Calculated properties

Calculations on ScIrSi3 (I4mm) (on the lattice of YIrSi3) with DFT (PBEsol) yield an avg. NN distance rNN of 2.465 Å and a mean Sc-site bond distance (CN = 17) of 3.198 Å. Calculations on Cd3MgSeTe3 (R3m) ([11-20], [0001] shear strain component = +1.2%) with HSE06 hybrid DFT yield an avg. NN distance rNN of 2.759 Å, a minimum first-shell distance around Cd of 2.668 Å and a maximum first-shell bond length around cadmium of 2.838 Å. With r2SCAN meta-GGA, we obtain for CdTe6Zn5 (P3m1) (same cell size and shape as MgZn5Te6) an avg. NN distance rNN of 2.652 Å and a mean Cd-site bond distance (CN = 4) of 2.781 Å. With r2SCAN meta-GGA, we obtain for vanadium digermanide (I4/mmm) ([001], [110] shear strain component = +3.6%) an avg. NN distance rNN of 2.608 Å, a minimum first-shell distance around V of 2.608 Å and a maximum first-shell bond length around vanadium of 2.774 Å. Calculations on ClO4Rb (I-42m) (same cell size and shape as KO4Cl) with r2SCAN meta-GGA yield an avg. NN distance rNN of 1.665 Å and a mean Rb-site bond distance (CN = 8) of 2.820 Å. Calculations on Hf3O8Ti (Immm) (same cell size and shape as Hf3SiO8) with r2SCAN meta-GGA yield an avg. NN distance rNN of 1.975 Å and a mean Ti-site bond distance (CN = 6) of 1.945 Å. Calculations on AgSeTl (Pnma) (same cell size and shape as AgTlTe) with r2SCAN meta-GGA yield an avg. NN distance rNN of 2.927 Å and a mean Se-site bond distance (CN = 4) of 2.918 Å. With r2SCAN meta-GGA, we obtain for Heusler Fe2MnSi ([110], [001] shear strain component = +1.2%) an avg. NN distance rNN of 2.388 Å, a minimum first-shell distance around Mn of 2.391 Å and a maximum first-shell bond length around manganese of 2.413 Å. Calculations on Cd5MgTe6 (C222) ([010], [001] shear strain component = +3%) with HSE06 hybrid DFT yield an avg. NN distance rNN of 2.820 Å, a minimum first-shell distance around Cd of 2.833 Å and a maximum first-shell bond length around cadmium of 2.850 Å. Calculations on AgCs2F6Ga (P-3m1) (same cell size and shape as AgTl2GaF6) with r2SCAN meta-GGA yield an avg. NN distance rNN of 2.170 Å and a mean Cs-site bond distance (CN = 9) of 3.057 Å. With r2SCAN meta-GGA, we obtain for wurtzite zinc telluride (P63mc) ([1-100], [11-20] shear strain component = +3.6%) an avg. NN distance rNN of 2.635 Å, a minimum first-shell distance around Zn of 2.635 Å and a maximum first-shell bond length around zinc of 2.659 Å. Calculations on BiInNi (F-43m) (same cell size and shape as InNiSb) with r2SCAN meta-GGA yield an avg. NN distance rNN of 2.695 Å and a mean Bi-site bond distance (CN = 4) of 2.695 Å. With r2SCAN meta-GGA, we obtain for AgNi2In (P63/mmc) (on the lattice of MgNi2In) an avg. NN distance rNN of 2.488 Å and a mean Ag-site bond distance (CN = 6) of 2.566 Å. Calculations on CoGeMn2 (F-43m) (+1.5% strain along the [001] axis, no transverse cell relaxation) with r2SCAN meta-GGA yield an avg. NN distance rNN of 2.590 Å, a minimum first-shell distance around Mn of 2.590 Å and a maximum first-shell bond length around manganese of 2.590 Å. Calculations on Ag2CdPbS2Se2 (Fmm2) ([100], [010] shear strain component = +1.2%) with r2SCAN meta-GGA yield an avg. NN distance rNN of 2.563 Å, a minimum first-shell distance around Pb of 2.572 Å and a maximum first-shell bond length around lead of 2.661 Å. Calculations on CsH2K (R3m) (same cell size and shape as CsRbH2) with r2SCAN meta-GGA yield an avg. NN distance rNN of 3.026 Å and a mean K-site bond distance (CN = 6) of 2.980 Å. With r2SCAN meta-GGA, we obtain for BiCs2F5O (I4mm) (same cell size and shape as Cs2SbOF5) an avg. NN distance rNN of 2.284 Å and a mean Bi-site bond distance (CN = 6) of 2.042 Å. With r2SCAN meta-GGA, we obtain for AgAsCs2 (Cmcm) ((001) biaxial strain, ε∥ = +4.5%, ε⊥ = 0) an avg. NN distance rNN of 3.225 Å, a minimum first-shell distance around Ag of 2.559 Å and a maximum first-shell bond length around silver of 2.559 Å. Calculations on AlGa2N3 (Imm2) ((001) biaxial strain, ε∥ = +2%, ε⊥ = 0) with r2SCAN meta-GGA yield an avg. NN distance rNN of 1.932 Å, a minimum first-shell distance around Al of 1.908 Å and a maximum first-shell bond length around aluminum of 1.920 Å. With DFT (PBEsol), we obtain for AgCuHgSeSiTe3 (P1) (same cell size and shape as NaAgHgSiSeTe3) an avg. NN distance rNN of 2.468 Å and a mean Cu-site bond distance (CN = 4) of 2.763 Å. With r2SCAN meta-GGA, we obtain for LiTa2 (P21/m) (same cell size and shape as Ta2Cu) an avg. NN distance rNN of 2.687 Å and a mean Li-site bond distance (CN = 12) of 2.846 Å. Calculations on aluminium orthovanadate (Cmcm) (same cell size and shape as ScVO4) with r2SCAN meta-GGA yield an avg. NN distance rNN of 1.751 Å and a mean Al-site bond distance (CN = 6) of 2.035 Å. With r2SCAN meta-GGA, we obtain for LaCuO3 (R-3c) (+2.4% uniaxial strain along [0001], other dimensions held) an avg. NN distance rNN of 2.064 Å, a minimum first-shell distance around Cu of 1.960 Å and a maximum first-shell bond length around copper of 1.960 Å. Calculations on Au2GaSr (C2/m) (same cell size and shape as SrCu2Ga) with DFT (PBEsol) yield an avg. NN distance rNN of 2.679 Å and a mean Au-site bond distance (CN = 6) of 2.701 Å.